Computed values

CHGNet 0.3.0 (machine-learned potential) run on GeSi5 (P-3m1, No. 164), uniaxial [0001] strain of -2% finished: ΔE vs. the undeformed cell = 2.049 meV atom⁻¹, uniaxial stress (tension positive) = -1.539 GPa
SevenNet-l3i5 (machine-learned potential) run on K2ZrTaO6 (Fm-3m), +0.75% biaxial strain in the (001) plane finished: volume = 14.3 Å^3/atom
PBEsol+DMFT run on L12 Fe3Pt (Pm-3m) finished: maximum dynamically screened moment of a d shell in the paramagnetic state = 2.010 Bohr magnetons, largest instantaneous d-shell moment m_inst = 2.509 Bohr magnetons
mTASK run on Cd6S2SeTe3 (Cm, No. 8), (001) in-plane biaxial strain of +1% finished: computed E_gap = 1.89 eV
DFT-HSE06 run on AgAu2CsSe2 (C2/m, No. 12), (001) in-plane biaxial strain of +1.6% finished: cell length a = 10.48 Å, lattice parameter b = 6.671 Å, lattice parameter c = 6.022 Å, volumetric mass density = 6.273 g/cc, avg. NN distance rNN = 2.681 Å, minimum first-shell coordination distance d_min of Ag = 2.524 Å
HSE06+D3(BJ) run on CuSbSeTe (R-3m, No. 166) finished: computed minimum direct energy gap = 0.961 eV
DFT-PBEsol run on AuCuY2 (Fm-3m, No. 225) finished: elastic stiffness coefficient c44 = 39.00 GPa, Voigt-Reuss-Hill Poisson ratio ν_VRH = 0.322, polycrystalline longitudinal elastic wave velocity vl = 3.999 km/s, vt (polycrystal) = 2.050 km/s, ΘD (elastic) = 246.5 K
WC run on O8Ti3Zr (Pm, No. 6), uniaxial [010] strain of -2.4% finished: harmonic mean of the directional hole effective masses = 1.596 mₑ
DFT-PBEsol run on AgLiPbSe2 (P2/c, No. 13) finished: volume = 23.9 Å^3/atom
MS-B86bl run on Hf4In5Pt2 (P2/m, No. 10) (remark: doubtful: it includes the strain energy of another functional's geometry) finished: ΔHf = -0.54 eV per atom
r2SCAN+D3(BJ) run on B4CCl6O (R3m, No. 160) finished: ΔHf = -0.83 eV per atom
AM05+SOC run on MnMoP2 (P6_3/mmc, No. 194) finished: magnetization M = 0.43 μB/atom